DFT results

Ge dangling bond (backed by two Ge and one O) with added O near the interface of GeO2 on Ge(001), at a depth of 0.8 Å in the Ge from interface 1 by r2SCAN (remark: one site in one model; shallow levels aren't counted; a lower structure may be missing; the passivant also bonds to other atoms; its depth differs with its charge) → charge state of lowest formation energy over the whole Ge band gap -1 e
V_O near the Al₂O₃/Ge(001) interface, Al₂O₃/Ge(001) interface 1 (upper Ge face), 0.4 Å into the a-Al₂O₃, site coordinated by 1 Al and 2 Ge by r2SCAN (remark: one site in one model; shallow levels aren't counted) → charge state of lowest formation energy over the whole Ge band gap 0.00 e